Calculated properties

V2CGe in P6_3/mmc; SOGGA11; enthalpy of formation: -0.68 eV atom⁻¹